Crystal & Space group & Case & Method & Remark & Result \\
\hline
CsTmZnTe3 & Cmcm & (010) surface & RPBE & relaxed again to a b axis 7% longer than its try's & Ead of H using RPBE 1.58 eV \\
Ac2CdZn & Fm-3m & (110) surface & RPBE & - & Ead of H using RPBE -0.31 eV; energy of adsorption of CO (GGA-RPBE) -0.62 eV; RPBE-calculated ΔE_ads(H) − ΔE_ads(CO) 0.31 eV \\
(10-10) Ni3Se8 surface & R-3, No. 148 & - & RPBE & - & Ead of H using RPBE 0.13 eV; Ead of O using RPBE 1.82 eV; hydrogen adsorption energy minus oxygen adsorption energy calculated with the RPBE functional -1.69 eV \\
(10-10) Sc6ZnTe2 surface & P-62m, No. 189 & - & RPBE & - & Ead of H using RPBE -1.09 eV; Ead of S using RPBE -3.59 eV; hydrogen adsorption energy minus sulfur adsorption energy calculated with the RPBE functional 2.50 eV \\
rock-salt TiC & Fm-3m & (100) surface & RPBE & - & Ead of H using RPBE -0.39 eV; energy of adsorption of OH (GGA-RPBE) 0.61 eV; RPBE-calculated ΔE_ads(H) − ΔE_ads(OH) -1.00 eV \\
Ca2Ga3 & Immm, No. 71 & - & RPBE & −0.49 eV on another face & Ead of H using RPBE -0.21 eV \\
(010) TbPdGa2 surface & Cmcm, No. 63 & - & RPBE & - & Ead of H using RPBE 0.00 eV; Ead of S using RPBE -1.86 eV; hydrogen adsorption energy minus sulfur adsorption energy calculated with the RPBE functional 1.86 eV \\
(10-10) LaNi4Cu surface & P-6m2, No. 187 & - & RPBE & - & Ead of H using RPBE -0.73 eV; Ead of S using RPBE -2.68 eV; hydrogen adsorption energy minus sulfur adsorption energy calculated with the RPBE functional 1.95 eV \\
(110) PtSi2 surface & Pnnm, No. 58 & slab: large & RPBE & - & Ead of H using RPBE -0.092 eV \\
(010) SrNiAl2 surface & Cmcm, No. 63 & - & RPBE & - & Ead of H using RPBE -0.49 eV; Ead of S using RPBE -2.446 eV; hydrogen adsorption energy minus sulfur adsorption energy calculated with the RPBE functional 1.96 eV \\
(10-11) Rh3Te8 surface & R-3, No. 148 & - & RPBE & - & Ead of H using RPBE -0.172 eV; energy of adsorption of CO (GGA-RPBE) -1.06 eV; RPBE-calculated ΔE_ads(H) − ΔE_ads(CO) 0.89 eV \\
Zr2N & P42/mnm, No. 136 & - & RPBE & - & Ead of H using RPBE -1.11 eV; RPBE-calculated ΔE_ads(H) − ΔE_ads(OH) 1.48 eV \\
(001) HfPd6Ge surface & P4/mmm, No. 123 & - & RPBE & - & Ead of H using RPBE -0.18 eV; Ead of S using RPBE -1.50 eV; hydrogen adsorption energy minus sulfur adsorption energy calculated with the RPBE functional 1.33 eV \\
ScInS3 & Cmc21 & (010) surface & RPBE & - & Ead of H using RPBE 1.32 eV \\
CuZnAuSiTeSe2S & P21 & (100) surface & RPBE & - & Ead of H using RPBE 0.96 eV \\
TmNiB4 & Pbam & - & RPBE & - & Ead of H using RPBE -0.89 eV \\
(100) ordered Mg0.75Zn0.25Te surface & P-43m, No. 215 & - & RPBE & - & Ead of H using RPBE 1.49 eV \\
(10-10) Co2Al5 surface & P63/mmc, No. 194 & - & RPBE & - & Ead of H using RPBE -0.36 eV \\
chalcopyrite BeSnAs2 & I-42d & (110) surface & RPBE & - & Ead of H using RPBE -0.19 eV \\
(11-20) Fe5Co2 surface & R-3m, No. 166 & - & RPBE & - & Ead of H using RPBE -0.50 eV \\
(104) Ni4PdPt3 surface & P4/mmm, No. 123 & - & RPBE & - & Ead of H using RPBE -0.37 eV; Ead of S using RPBE -1.507 eV; hydrogen adsorption energy minus sulfur adsorption energy calculated with the RPBE functional 1.14 eV \\
(112) La2Ni4ZnSi3 surface & P-4m2, No. 115 & - & RPBE & - & Ead of H using RPBE -0.43 eV; energy of adsorption of OH (GGA-RPBE) -0.87 eV; RPBE-calculated ΔE_ads(H) − ΔE_ads(OH) 0.44 eV \\
(11-20) AgScS2 surface & R3m, No. 160 & - & RPBE & relaxed again to a volume 10% larger than its try's & Ead of H using RPBE 1.23 eV \\
(001) Ce4Pd3Bi8 surface & P-4m2, No. 115 & - & RPBE & - & Ead of H using RPBE 0.27 eV \\